{"compound": "α-cristobalite SiO2(101) with 4.9 NH2 per nm²", "system": "band of the wag of NH2 bonded to Hf and Si (mixed with the rock of NH2 bonded to Si; Si-N stretch of NH2 bonded to Si; the lower in wavenumber of 2 such; one mode per cell) at the reacting site after the step N-H* + HfCl4 → N-HfCl3* + HCl, 1.6 nm² cell", "method": "GGA-PBEsol", "remark": "not checked against measurements; one of several forms of this termination; the product may have lower forms; rough, from few k-points", "in-plane infrared intensity Ix + Iy per cell [km/mol]": 290}
{"compound": "Si(100)-(2×1):H with one H bonded to each Si of every dimer", "system": "band of the bend of CH bonded to two C (the 6th highest in wavenumber of 7 such; one mode per cell) at the reacting site after the step Si-H* + CoCp2 → Si-C5H5* + CoH(C5H5), 1.2 nm² cell", "method": "GGA-PBEsol", "remark": "not checked against measurements; the product may have lower forms", "IR intensity per cell from the dynamic dipole normal to the surface [km/mol]": 44}